When C at the O position next to Si at the Zr position (CO–SiZr) in monoclinic ZrO$_{2}$ [P2$_{1}$/c] (charge +3, spin 1/2, on the O site with 3 Zr at a mean 2.09 Å, about C1 symmetry, nucleus: Zr with 6 O at 2.02 to 2.26 Å and 1 C at 2.73 Å, 2.73 Å from the atom with the most spin) is calculated with DFT-HSE06 (remark: the isotropic part lacks core polarization), the axial hyperfine parameter b of ⁹¹Zr (defined by A∥ = a + 2b) is -5.47 MHz.